First-principles data

SrFe₂B₂O₇ [R32, rhombohedral]
functional: r²SCAN
net magnetic moment μ: 0.00 μB per atom

CuCdAsBr, 2D sheet
functional: PBE
average DOS within approximately ±0.2 eV of the Fermi level: 0.243 states/eV per atom

Rb₂NaYF₆ [Fm3̄m, cubic], on the lattice of Cs2NaYF6
functional: revPBE
remark: doubtful
directional harmonic mean hole mass ⟨1/mh*⟩⁻¹: 5.741 mₑ

Sn₇Ge [P4̄3m, cubic]
functional: PBE
average DOS within approximately ±0.2 eV of the Fermi level: 0.086 states/eV per atom
GH: 21.71 GPa
Hill-averaged Young's modulus: 54.84 GPa
elastic stiffness c11: 59.40 GPa
elastic stiffness c12: 28.11 GPa
elastic stiffness c44: 27.04 GPa

Sc₂In₂GaN₅ [R3m, rhombohedral]
functional: PBEsol
formation enthalpy: -0.80 eV atom⁻¹

Na₅LiS₆ [Amm2, orthorhombic]
functional: PBE
calculated bandgap: 0.68 eV

CdZnSeTe [Pm, monoclinic], +2% biaxial strain in the (001) plane
functional: Stillinger-Weber (force field)
energy relative to the unstrained structure: 6.667 meV atom⁻¹
mean in-plane stress σ∥ (positive = tensile): 1.891 GPa

Zr₃Ti₃WN₇ [Cm, monoclinic]
functional: PBE
average volume per atom: 10.8 Å3/atom

Mn₃Fe₅ [Cmm2, orthorhombic], +6.75% shear strain between [100] and [001]
functional: PBEsol
calculated bandgap: 0.00 eV

CoWSi₂ [P4/mmm, tetragonal]
functional: PBE
formation enthalpy: -0.12 eV atom⁻¹

FeCu3Co4Mn4Ni4 [I4mm], at 10 GPa
functional: PBE
cell parameter a: 5.677 angstrom
lattice parameter c: 10.91 angstrom
density: 8.850 g/cm3
mean nearest-neighbour distance: 2.409 angstrom
shortest center-to-vertex distance in the Co coordination polyhedron: 2.387 angstrom
maximum first-shell bond length around cobalt: 2.882 angstrom

copper(II) fluoride, 2D sheet, -1.2% biaxial strain in its plane
functional: PBEsol+U
net magnetic moment μ: 0.33 μB per atom